Calculated properties

| Formula | Case | Functional | Remark | Minimum log10 ratio of the uptake rate on Ru(0001) to that on SiOCH at 250 °C | Minimum log10 ratio of the uptake rate on Ru(0001) to that on SiOCH at 350 °C | Upper limit of log10(R_Ru(0001)/R_SiOCH) for uptake at 250 °C | Upper limit of log10(R_Ru(0001)/R_SiOCH) for uptake at 350 °C |
|---|---|---|---|---|---|---|---|
| bare Ru(0001) versus methylated amorphous SiO$_{2}$ (SiOCH model) with 2.8 Si-CH$_{3}$ per nm² and 1.4 OH per nm² | initial uptake of tricarbonyl(trimethylenemethane)ruthenium after the inhibitor butylamine (100 Pa; a full layer wherever it stays), p$_{precursor}$ = 10 Pa | transition-state theory on optB88-vdW//r2SCAN+rVV10 (no better than guessing on published processes) | r2SCAN+rVV10 missed its lab check on sticking probabilities; first steps on ideal surfaces, not a film's selectivity; one patch of a glass that a learned potential made; the limits are for a further step that takes 1 s or no time; the slab may have a lower form; this approach missed its lab check on selectivity; uptake on Ru(0001) is rough; uptake on SiOCH may be too low | 3.4 | 2.8 | 5.1 | 6.3 |